* TiOs$_2$Pb (#225): hybrid DFT (HSE06) polycrystalline longitudinal sound velocity 4.955 km s⁻¹, transverse acoustic velocity v$_T$ in polycrystalline form 2.674 km s⁻¹, Θ$_D$ (elastic) 352.5 K
* HgZn3S3Te (P3m1): DFT (PBEsol) C$_{44}$ 20.23 GPa, Hill-averaged Poisson ratio 0.334, polycrystalline longitudinal sound velocity 4.085 km s⁻¹, transverse acoustic velocity v$_T$ in polycrystalline form 2.038 km s⁻¹, Θ$_D$ (elastic) 240.1 K
* kutnohorite CaMnC$_2$O$_6$: PBEsol+SOC largest local magnetic moment (spin contribution) 4.503 Bohr magnetons, maximum absolute site-resolved orbital moment m$_{orb}$ 0.000 Bohr magnetons
* Nb$_3$S$_5$Te (#8): r2SCAN+D3(BJ) (remark: without LO-TO splitting) highest phonon wavenumber at q = 0 (without LO–TO splitting) 381 1/cm
* Hf$_2$Pb (#63): DFT (PBEsol) calculated VBM–CBM gap 0.00 eV
* In$_2$Al$_2$GaP$_4$As (#44): B3LYP calculated E$_g$^dir 2.463 eV
* Cd5Se3Te2 (R3m), +1.5% uniaxial strain along [0001]: bond-order (force field) V/N 30.2 Å^3/atom
* ScZrW$_4$ (#216), -0.75% (111) biaxial strain: DFT (r2SCAN) length of lattice vector a 7.593 Å, density ρ 13.22 g/cm^3, ⟨d$_{NN}$⟩ 2.827 Å, min. W–1NN distance 2.666 Å, maximum first-shell bond length around tungsten 2.703 Å, out-of-plane strain ε$_⊥$ for the (111) orientation 0.652 %
* MnFeSe$_2$ (#115): r2SCAN-L net spin moment 0.95 μ_B/atom
* MoSi2-type Au$_2$Al (#139), under uniaxial strain of +1.6% in the [110] direction, other dimensions fixed: DFT (r2SCAN) ⟨d$_{NN}$⟩ 2.736 Å, min. Al–1NN distance 2.736 Å, maximum first-shell bond length around aluminum 3.371 Å
* Rb$_2$K$_3$LiO$_2$Te (#25): DFT (r2SCAN) lowest optical-branch frequency at the BZ center (negative for an imaginary mode) 52.71 1/cm
* TiZr$_2$Si$_2$ (#127): hybrid DFT (HSE06) (remark: doubtful: it includes the strain energy of another functional's geometry) ΔH$_f$ -0.93 eV/atom